BaMgBiF in P4/nmm
functional: DFT-PBEsol
formation energy: -1.88 eV/atom

MnPtAl in P6₃/mmc
functional: AM05+SOC
net magnetic moment: 1.21 μB/atom

Ta5Fe in Cmmm, spins alternating (001) planes
functional: DFT-PBEsol
net magnetic moment: 0.00 μB/atom

PuAu₅ in P6/mmm
functional: DFT (LDA)
formation energy: -0.21 eV/atom

GeSb2Te4 in R3m, +2.4% uniaxial strain along [11-20]
functional: r2SCAN+rVV10
volume: 31.9 Å³/atom

IrBiTe in Pmn2₁
functional: DFT-PBEsol
lowest optical phonon at the zone centre (negative if imaginary): 73.63 cm⁻¹

Co₂RhNi₂Al₅ in P4mm
functional: WC
remark: doubtful
net magnetic moment: 0.09 μB/atom

AlB₄NAs₄ in R3m, pressurized to 5 GPa
functional: GFN1-xTB (tight binding)
volume: 12.8 Å³/atom

H-phase Ti₂AlN
functional: DFT-r2SCAN
density of states within about 0.2 eV of the Fermi level: 0.452 states/eV per atom

post-perovskite Fe2O3 in Cmcm
functional: r2SCAN-L
net magnetic moment: 1.80 μB/atom
expt.: Fe2O3 (γ, defect spinel, Fd-3m): saturation moment per atom = 0.5 μB

Mn2Pd3 in I4/mmm, spins parallel
functional: DFT-r2SCAN
density of states within about 0.4 eV of the Fermi level: 0.369 states/eV per atom
spin polarisation near the Fermi level: -27.71 %
largest spin moment on one atom: 4.144 μB
expt.: Mn2Pd3 (phase not stated): ordered moment = 4.3 μB (for Mn, neutron diffraction)

NaAlSiSe₄ in I4̄
functional: optB88-vdW
calculated smallest direct gap: 2.623 eV